Simulation summary

## Ta9Os8AuSn3Sb6 (P31m)
HSE06 results
calculated energy band gap: 1.2 eV

## Ca5Si2N6 (C2/m)
HSE06 results
calculated energy band gap: 3.7 eV